DFT results

PtNi3Fe in P-1 | r2SCAN meta-GGA | site moments (Fe): 3.15 μB | site moments (Pt): 0.38 μB
PuCaNaCl6 in P-31c | r2SCAN+rVV10 | site moments (Pu): 4.71 μB